## Na₂CuCaYS₄ in P4̄2m, #111
DFT (LDA) results
remark: doubtful: it includes the strain energy of another functional's geometry
mixing energy relative to Na₃CaYS₄ and Cu₃CaYS₄ in the P4̄3m structure: -31.55 meV per atom